First-principles data

When gaseous As(O)H (name: hydridooxoarsenic) is calculated with G0W0@ωB97X-D3(BJ)//ωB97X-D3(BJ) (remark: not checked against measurements), the ionization energy of occupied level 6, counted from the highest, degenerate levels grouped is 29.5 eV.